Task: estimate the transition-state theory on HSE06-D3(BJ)//r²SCAN+rVV10 result for the reaction MoOCl4 → MoOCl4* (with its Mo=O added across a bond of the surface's Si, which opens) on SiO2 (amorphous, dried, strained exposed Si, 1.4 free OH/nm²) (1.45 nm² cell, gas at 10 Pa) (remark: r2SCAN+rVV10 missed its lab check on sticking probabilities; one patch of a glass that a learned potential made; the product can fall back, so it assumes a further step that takes 1 s; the slab has a lower form; with estimated vibrations).
Answer: log10 of the net rate per site in s⁻¹ at 150 °C, ignoring competing reactions 2.0, log10 of the net rate per site in s⁻¹ at 250 °C, ignoring competing reactions -0.9, log10 of the net rate per site in s⁻¹ at 350 °C, ignoring competing reactions -2.9 and log10 of the net rate per site in s⁻¹ at 450 °C, ignoring competing reactions -4.4

Q: What does transition-state theory on HSE06-D3(BJ)//r²SCAN+rVV10 give for the reaction OH* + MeSO3H → O3SMe* + H2O (MeSO3H = methanesulfonic acid) on amorphous Al2O3 with 7.2 OH per nm² (1.11 nm² cell, gas at 10 Pa) (remark: r2SCAN+rVV10 missed its lab check on sticking probabilities; an upper limit; no saddle was found; one patch of a glass that a learned potential made; the slab has a lower form; with estimated vibrations)?
A: The log10 of the net rate per site in s⁻¹ at 150 °C, ignoring competing reactions is 4.4, the log10 of the net rate per site in s⁻¹ at 250 °C, ignoring competing reactions is 4.4, the log10 of the net rate per site in s⁻¹ at 350 °C, ignoring competing reactions is 4.3 and the log10 of the net rate per site in s⁻¹ at 450 °C, ignoring competing reactions is 4.3.